Calculated properties

| Crystal | Symmetry | observed | Theory | Result |
|---|---|---|---|---|
| antifluorite Li₂O | - | static permittivity = 6 (at 7-15 GHz, before irradiation, microwave cavity perturbation) | r²SCAN+D3(BJ) | static relative permittivity 6.6 |
| YSc₂InP | P4/mmm, No. 123 | - | MS-B86bl | electronic density of states near the Fermi level (within about 0.4 eV) 0.493 states/eV per atom |